Simulation summary

According to r²SCAN, a Zn atom (bonded to 4 O; 3.87 Å from the defect) at an O vacancy (charge 0; the missing O was bonded to 1 Ga and 2 Zn; nearest metals Ga at 1.4 Å, Zn at 1.8 Å, Zn at 1.9 Å, Ga at 2.9 Å and Ga at 3.0 Å) in amorphous InGaZnO4 (cooled at 3 K/ps) (remark: not checked against measurements; a learned potential made the glass; with the core hole its sign may differ) has a ΔEB(Zn 1s, initial state) with respect to the pristine-film Zn average of 0.18 eV and a defect-induced initial-state shift in the Zn 1s binding energy of the same atom of -0.18 eV.